DFT results

Co<sub>4</sub>CuAgAl<sub>4</sub> (Pm, no. 6) by GGA-PBEsol => average DOS within approximately ±0.4 eV of the Fermi level 0.844 states/eV per atom, spin polarisation near the Fermi level -31.18 %, modulus of rigidity (Hill average) 53.13 GPa, Young's modulus (Voigt–Reuss–Hill average) 142.2 GPa, frequency of the highest optical mode at Γ in the computed cell 418.2 cm⁻¹, largest single-site spin moment (m<sub>max</sub>) 1.029 μ_B
SnCSi<sub>6</sub> (Pmm2, no. 25) by LDA+SOC => average DOS within approximately ±0.4 eV of the Fermi level 0.125 states/eV per atom
In<sub>2</sub>Ge<sub>2</sub>Ga<sub>2</sub>TeSe<sub>5</sub> (Amm2, no. 38) by GGA-PBEsol => average DOS within approximately ±0.4 eV of the Fermi level 0.292 states/eV per atom, frequency of the highest optical mode at Γ in the computed cell 173.1 cm⁻¹
Ir<sub>2</sub>ZnAl (I4/mmm, no. 139) by DFT-LDA => average DOS within approximately ±0.4 eV of the Fermi level 0.328 states/eV per atom
Ti<sub>3</sub>ZnAl<sub>2</sub> (P4/mmm, no. 123) by r²SCAN+SOC => average DOS within approximately ±0.4 eV of the Fermi level 0.848 states/eV per atom
Ag<sub>3</sub>Cu<sub>2</sub> (Fmmm, no. 69) by r²SCAN => average DOS within approximately ±0.4 eV of the Fermi level 0.262 states/eV per atom
LuPd2Ag (C2/m) by r²SCAN => average DOS within approximately ±0.4 eV of the Fermi level 0.372 states/eV per atom
W2InGaO8 (Imm2) by r²SCAN => average DOS within approximately ±0.4 eV of the Fermi level 0.442 states/eV per atom
NbReMo<sub>2</sub>Se<sub>8</sub> (Pmm2, no. 25), -1.5% biaxial strain in the (010) plane by r²SCAN+rVV10 => average DOS within approximately ±0.4 eV of the Fermi level 0.419 states/eV per atom, strain energy 5.975 meV per atom, average in-plane normal stress (+ tensile, − compressive) -3.016 GPa
Ti<sub>2</sub>WMoS<sub>2</sub>Se<sub>6</sub> (Pmm2, no. 25), +1% biaxial strain in the (010) plane by vdW-DF-cx => average DOS within approximately ±0.4 eV of the Fermi level 0.576 states/eV per atom
TiRuRhAl (Imm2) by optB88-vdW => average DOS within approximately ±0.4 eV of the Fermi level 0.158 states/eV per atom
Pt<sub>3</sub>Ag (C2/m, no. 12) by vdW-DF2 => average DOS within approximately ±0.4 eV of the Fermi level 1.291 states/eV per atom
Rh2Cd3AuZn6 (I4mm) by vdW-DF-C09 => average DOS within approximately ±0.4 eV of the Fermi level 0.310 states/eV per atom
SnGe<sub>5</sub>P<sub>6</sub> (Cm, no. 8), at 6 GPa by r²SCAN+D3(BJ) => average DOS within approximately ±0.4 eV of the Fermi level 0.089 states/eV per atom
Ni5Sn (Cmmm) by optB86b-vdW => average DOS within approximately ±0.4 eV of the Fermi level 1.362 states/eV per atom, spin polarisation near the Fermi level -16.03 %, largest single-site spin moment (m<sub>max</sub>) 0.177 μ_B
Ba<sub>2</sub>Mg<sub>3</sub>CdGe<sub>4</sub> (C222, no. 21) by HISS => average DOS within approximately ±0.4 eV of the Fermi level 0.175 states/eV per atom, mixing enthalpy with respect to I4/mmm BaMg<sub>2</sub>Ge<sub>2</sub> and I4/mmm BaCd<sub>2</sub>Ge<sub>2</sub> -9.130 meV per atom
Sc<sub>5</sub>Nb<sub>2</sub>O<sub>12</sub> (C2/m, no. 12) by GGA-PBEsol => average DOS within approximately ±0.4 eV of the Fermi level 0.061 states/eV per atom
Hf<sub>2</sub>TaWS<sub>4</sub>Se<sub>4</sub> (C2/m, no. 12) by rVV10 => average DOS within approximately ±0.4 eV of the Fermi level 0.486 states/eV per atom, modulus of rigidity (Hill average) 27.40 GPa, Young's modulus (Voigt–Reuss–Hill average) 67.45 GPa, Poisson's ratio (Hill) 0.231
La<sub>3</sub>TlIn (Imm2, no. 44) by WC => average DOS within approximately ±0.4 eV of the Fermi level 1.101 states/eV per atom
Ti<sub>2</sub>AlC (R3m, no. 160) by r²SCAN => average DOS within approximately ±0.4 eV of the Fermi level 0.392 states/eV per atom, frequency of the highest optical mode at Γ in the computed cell 682.5 cm⁻¹
LaCuIn<sub>3</sub> (Fmm2, no. 42) by HSE => average DOS within approximately ±0.4 eV of the Fermi level 0.266 states/eV per atom
TaRuN (P4/nmm, no. 129) by r²SCAN+rVV10 => average DOS within approximately ±0.4 eV of the Fermi level 0.568 states/eV per atom
GeSi<sub>5</sub>C<sub>5</sub>Sn (P3m1, no. 156), at 20 GPa by GGA-PBEsol => average DOS within approximately ±0.4 eV of the Fermi level 0.131 states/eV per atom
La<sub>3</sub>YIn<sub>2</sub>Se<sub>3</sub>S<sub>3</sub> (Cm, no. 8) by BEEF-vdW => average DOS within approximately ±0.4 eV of the Fermi level 0.677 states/eV per atom